film of trigonal Si3N4(10-10) on NaLuS2(10-14) by r2SCAN+rVV10 with HSE06 band edges → valence band offset (Si3N4 relative to NaLuS2) -0.592 eV, conduction band offset (Si3N4 relative to NaLuS2) 2.30 eV
Ta3B2(100)/HfN(100) interface by r2SCAN+rVV10 → separation work 4.08 J/m², shortest nearest-neighbour distance across the interface 2.20 Å, contact potential difference V_CPD 2.16 eV
MAX-phase CGaNb2 by r2SCAN → E_f -0.6 eV/atom
InAs/InGaAs (In content 62.5%) interface, pseudomorphic on In0.81Al0.19As(001) by HSE06 with spin–orbit coupling → conduction band offset (In0.625Ga0.375As relative to InAs) 0.0604 eV, valence band offset (InAs relative to In0.625Ga0.375As) 0.00155 eV, calculated E_g(InAs) 0.313 eV, calculated E_g(In0.625Ga0.375As) 0.375 eV
PtSeS/HfSe2 bilayer by r2SCAN+rVV10 with HSE06 band edges (remark: this method failed a lab check: barrier for holes) → valence band offset (HfSe2 relative to PtSeS) 0.811 eV
CuMnAs(100)/Ag3AsS4(010) interface by r2SCAN+rVV10 (remark: this method failed a lab check: work of separation) → separation work 1.75 J/m²
KErTe2(10-14)/Si(110) interface, coincidence cell 3 by r2SCAN+rVV10 → separation work 0.709 J/m², shortest nearest-neighbour distance across the interface 2.66 Å, interface dipole Δ -1.76 eV
P4/nmm ZrS(001) on Fm-3m VN(100) by r2SCAN+rVV10 → separation work 1.06 J/m², shortest nearest-neighbour distance across the interface 2.06 Å, contact potential difference V_CPD -0.383 eV
W on ZnTe(001) by r2SCAN with HSE06 band edges (remark: this method failed a lab check: a barrier's change between two contacts on one III–V crystal; this method failed a lab check: a barrier's change between two nitrides or other such compounds on Si or Ge) → barrier height Φ_Bn 1.25 eV, barrier height Φ_Bp 0.708 eV
In0.4375Ga0.5625Sb/Al0.875Ga0.125Sb on GaSb(001) by HSE06 with spin–orbit coupling → conduction band offset (Al0.875Ga0.125Sb relative to In0.4375Ga0.5625Sb) 0.549 eV, valence band offset (In0.4375Ga0.5625Sb relative to Al0.875Ga0.125Sb) 0.519 eV, calculated E_g(In0.4375Ga0.5625Sb) 0.326 eV, calculated E_g(Al0.875Ga0.125Sb) 1.39 eV
Zr3Al3C5(0001)/CaAg(010) interface, coincidence cell 4 by r2SCAN+rVV10 → separation work 1.76 J/m², shortest nearest-neighbour distance across the interface 2.44 Å, contact potential difference V_CPD 1.81 eV
film of NdRhO3(011) on monoclinic Ga2O3(100) by r2SCAN+rVV10 with HSE06 band edges (remark: 4f levels left out) → valence band offset (NdRhO3 relative to Ga2O3) 2.27 eV, conduction band offset (NdRhO3 relative to Ga2O3) 0.370 eV